compound	symmetry	theory	Eg (r2SCAN+SOC) [eV]
AuCs3Te2	#167	r2SCAN + SOC	2.13